Calculated properties

compound; system; theory; remark; Marcus hole-capture barrier, q = -4 [eV]
m-hafnium oxide; ruthenium-for-hafnium substitution, net spin 1 μB at charge -3 and 0 μB at charge -4, in a metastable form at charge -3; HSE06 hybrid DFT; "one charge is never the lowest (negative U); a lower electronic state was found; the carrier changes its orbital on the way; one vibration describes it poorly; the host also self-traps holes; such barriers missed their lab check, and real ones can be far lower"; 1.31